formula, symmetry, case, method, remark, valence band maximum below the vacuum level [eV]
SnZnTe2, P63mc, "two-dimensional structure, 1L nanosheet", optB86b-vdW, doubtful, 5.75
AgP2VS6, P2/c, "sheet, 1 layer", optB88-vdW, not the ground state, 5.61
magnesium orthosilicate, Fddd, "(010)-oriented surface, 7.0 Å thick layer", r2SCAN+D3(BJ), -, 7.48
K3BP2, C2/c, "(110) surface, 18.5 Å film", GGA-PBEsol, -, 2.91
AcHO2, P21, "(100)-oriented surface, 17.0 Å thick layer", optB86b-vdW, -, 4.62
Al5AsSb4, Imm2, "(100)-oriented surface, 4.3 Å thick layer", GGA-PBEsol, -, 5.26
Ag2CrGaF8, Cmmm, "(010)-oriented surface, 11.4 Å thick layer", r²SCAN, -, 6.76
Pb2CdO2I2, -, "N incorporated on the O sublattice in a sheet, 1-in-10 replacement", HSE, -, 6.13
Sn2GeSi, P21/m, "(010)-oriented surface, 6.4-Å-thick slab passivated with hydrogen", DFT-LDA, -, 4.80
RbScTe2, P63/mmc, "(11-20)-oriented surface, 6.4 Å thick layer", HSE, -, 4.44
HfZr2TiS8, -, two-dimensional structure, HSE12, -, 7.12
CaHfV2O8, I-4m2, "(100)-oriented surface, 10.5 Å thick layer", mBEEF, -, 7.88
CBiO3, R-3m, "two-dimensional structure, 2-layer slab", r2SCAN+rVV10, -, 5.60
TeSe, P212121, "(010)-oriented surface, 6.6 Å thick layer", r²SCAN, -, 4.82
BaZnTiSe4, P4/nbm, "(100) surface, 16.3 Å film", GGA-PBEsol, -, 5.85
zinc silicate, I-42m, "(101)-oriented surface, 4.0 Å thick layer", GGA-PBEsol, -, 7.03